| formula | symmetry | system | method | remark | result | measured |
|---|---|---|---|---|---|---|
| half-Heusler ScAuSn(1 1 0) surface | F-43m | slab thickness = 11.3 Å | DFT (PBE) | doubtful: it includes the strain energy of another functional's geometry | E_surf 1.25 J/m2 | - |
| CuAl2(0 1 0) surface | Cmmm | slab thickness = 17.4 Å | DFT (PBEsol) | - | electron work function 4.49 eV | - |
| InGaO3(0001) surface | R-3 | slab thickness = 18.8 Å | DFT (PBEsol) | - | E_vac − E_VBM 6.25 eV | - |
| Co2NiSi6(1 0 0) surface | Immm | slab thickness = 5.7 Å | DFT-LDA | doubtful: it includes the strain energy of another functional's geometry | E_surf 2.03 J/m2 | - |
| Hf3AlN(1 1 0) surface | Cmcm | slab thickness = 6.3 Å | DFT (PBEsol) | - | mean nearest-neighbour distance 2.258 Å; slab thickness between the outermost nuclei 5.146 Å; shortest interatomic distance 2.033 Å | - |
| polar orthorhombic ZrO2(1 0 0) surface | - | slab thickness = 7.9 Å | DFT (PBEsol) | - | mean nearest-neighbour distance 2.019 Å; slab thickness between the outermost nuclei 7.163 Å; shortest interatomic distance 2.013 Å | - |
| KNbO3 | P4mm | Cl_O (6-fold site), 1 out of 24 | r2SCAN+D3(BJ)-ATM | - | substitution energy E_sub 2.97 eV | - |
| CaHfSi2(0 1 0) surface | Amm2 | slab thickness = 4.0 Å | rVV10 | doubtful: it includes the strain energy of another functional's geometry | E_surf 1.52 J/m2 | - |
| HfZrCu2Si4 | P4mm | N_i⁰, supercell of 32 atoms | DFT (PBE) | - | D(E) averaged from about 0.4 eV below to about 0.4 eV above EF 0.303 states/eV per atom | - |
| Na3BiO4 | P2/c | V_Bi⁰, supercell of 32 atoms | HSE06+D3(BJ) | - | computed energy gap between occupied and unoccupied states 0.206 eV; total magnetization of the cell 5 Bohr magnetons; maximum local spin moment 0.769 Bohr magnetons | - |
| Si | Ia-3 | V_Si⁰, vs. pure elements, 32 atoms/cell | modified Tersoff (force field) | - | energy of formation 1.52 eV | Si (Fd-3m): vacancy formation energy 3.6 eV (error 0.5 eV) |
| NiPd | R-3m | - | DFT-LDA | - | D(E) averaged from about 0.2 eV below to about 0.2 eV above EF 1.584 states/eV per atom; ⟨vF⟩ 2.986 10⁵ m/s; electron spin polarization in an energy window around EF -74.49 %; maximum local spin moment 0.816 Bohr magnetons | - |
| ZrSiC2(11-20) surface | P3m1 | slab thickness = 8.2 Å | DFT (PBE) | doubtful: it includes the strain energy of another functional's geometry | E_surf 1.15 J/m2 | - |
| W3GeSi5(0 1 0) surface | Fmm2 | slab thickness = 20.7 Å | DFT (PBEsol) | doubtful: it includes the strain energy of another functional's geometry | E_surf 2.67 J/m2 | - |
| GaAlAsSb(11-20) surface | P3m1 | slab thickness = 10.6 Å | PBE+D3(BJ) | doubtful: it includes the strain energy of another functional's geometry | E_surf 0.66 J/m2 | - |
| HfZr2TiTe8 | P2/m | - | PBE+D3(BJ) | doubtful: the average over energy may be far from the value at the Fermi level itself, and can even change the other way | D(E) averaged from about 0.4 eV below to about 0.4 eV above EF 0.359 states/eV per atom | - |